Calculations on BPS2O2 in C2 with GGA-PBEsol (remark: doubtful: the cell and its end members may not have kept one structure) yield a formation energy referenced to the I-4 phases of BPO4 and BPS4 of 146.9 meV atom⁻¹.